Calculated properties

The (100) surface of La5Y3O12 (I213) was studied in DFT (r2SCAN) (remark: perhaps lowered by a distortion), where its surface energy γ equals 1.44 J/m^2.

Ag3(BF4)Te (#198) was studied in r²SCAN+rVV10, where its cell volume per atom equals 16.2 Å3/atom.

V5Mo2O19 (vanadium molybdenum oxide) (#6) was studied in r²SCAN+U (remark: the magnetic order is undecided), where its largest atomic magnetic moment equals 0.48 μB, its volume magnetization μ0M equals 0.03 T and its energy of the lowest non-ferromagnetic order relative to the ferromagnetic state equals 0.0 meV per magnetic atom.

Na2IrN (P-3m1) was studied in DFT (r2SCAN), where its theoretical E_gap equals 0.00 eV.

Within RPBE, the (111) surface of MnCoB2 (Amm2) (slab: large) is found to have a DFT (RPBE) adsorption energy for O* of -0.43 eV.

The (110) surface of TaMo2O6 (P42nm) was studied in r²SCAN+U (remark: with the H2O split), where its E_ads(H2O) on a metal or metalloid ion equals -1.46 eV and its cation-site adsorption energy of CO relative to that of H2O equals 0.44 eV.

Sc2S3 (scandium sulfide) (#70) was studied in an optimally tuned hybrid (PBE-based), where its theoretical difference between the minimum direct gap and the fundamental gap with the optimally tuned hybrid functional equals 0.03 eV, its tuned short-range Fock exchange fraction α equals 30.0 % and its mean-square spread of the Wannier orbital chosen for optimal tuning equals 2.22 Å².

Within r²SCAN+U, Hg2Ni3O8 (mercury nickel oxide) (#12) is found to have a magnetization M of 0.00 Bohr magnetons per atom.